[PBEsol] Li2SnI4 (lithium tin iodide) in P-1, No. 2: calculated widest gap near the Fermi level = 1.806 eV, calculated gap between filled and empty levels = 1.806 eV
[HSE06+D3(BJ)] alpha-As2Te3: calculated widest gap near the Fermi level = 0.615 eV, calculated gap between filled and empty levels = 0.615 eV; vs measured: band gap 1.0 eV (monoclinic, 0 K)